Compound, Case, Method, Remark, Result
amorphous gallium zinc oxide with an atomic Ga:Zn ratio of 1:5, "O vacancy holding one H (charge 0; as H on metal; the missing O was bonded to 1 Ga and 2 Zn; nearest metals Zn at 1.6 Å, Ga at 1.9 Å, Zn at 1.9 Å, Zn at 3.1 Å and Zn at 3.5 Å)", r2SCAN, not checked against measurements; a learned potential made the glass; it may ionize in a larger cell; this form is never the stable one in HSE06, "standard deviation of the whole ESR pattern from In, Ga and H hyperfine splittings 82.4 mT; standard deviation of the whole ESR pattern from In, Ga and H hyperfine splittings (without the nucleus that adds most) 4.3 mT; participation ratio of the spin (as a share of a cell of about 150 atoms) 0.041"
the reaction Ru(dmpd)2* + O* → Ru(dmpd)* + CH3C(CH2)CHC(CH3)CH2O* on Ru(0001), "dmpd: 2,4-dimethylpentadienyl", r²SCAN+rVV10//rev-vdW-DF2, this method puts whole depositions too far uphill, reaction energy (each species adsorbed separately) -2.07 eV
V_O–2H complex near the a-Al2O3/β-Ga2O3(-201) interface, 0.7 Å into the a-Al2O3 from interface 2, r2SCAN, one site in one model; a lower structure may be missing; the passivant doesn't stay bonded at the defect; its depth differs with its charge; not checked against measurements, passivation reaction energy (negative if exothermic) exchanging atoms with H2 molecules (Fermi level at mid-gap of β-Ga2O3) -1.26 eV
nucleophilic cleavage by F⁻ of the Si–N bond in the Si(NH2)3-NH2 cluster model of Si3N4 in aqueous media, "6 additional explicit water molecules, 1 M etchant, associative mechanism", r²SCAN-D4/SMD//B3LYP-D4, this method missed its lab check; ωB97M-V's Si-N barriers are far below those from measured etch rates, "Gibbs energy barrier at 25 °C (largest rise from the reactants or any minimum reached first) 37.8 kJ/mol; log10 of the Eyring rate per bond in s⁻¹ (25 °C, 1 mol/L of etchant) 6.2"